Computed values

| formula | space group | system | expt. | functional | result |
|---|---|---|---|---|---|
| Co | P6/mmm | (10-10) surface, 11.2 Å film | bulk Co (P63/mmc): band gap = 0 eV (a metal, no gap) | hybrid DFT (HSE06) | calculated bandgap energy 0.00 eV |
| orthorhombic NbCl2BrI | No. 71 | sulfur substitutional on chlorine, substituted fraction x = 1/12 | - | HSE06+D3(BJ) | calculated width of the largest electronic gap close to EF 1.654 eV; calculated gap between the highest occupied and lowest unoccupied levels 1.654 eV; total magnetic moment per cell 1 μ_B; largest single-site spin moment (m_max) 0.549 μ_B |